DFT results

formula  space group  case  method  lowest zone-center optical phonon frequency (negative if imaginary) [cm-1]
Ta5Pd2  I4/mmm  +2.4% biaxial strain in the (001) plane  GGA-PBEsol  65.80
ordered Ga<sub>0.2</sub>Al<sub>0.8</sub>P<sub>0.2</sub>As<sub>0.8</sub>  Imm2  -  HSE  79.98